First-principles data

compound; space group; system; method; average volume per atom [Å³/atom]
trigonal CsLiTeCl6; No. 149; at 8 GPa; DFT-LDA; 23.0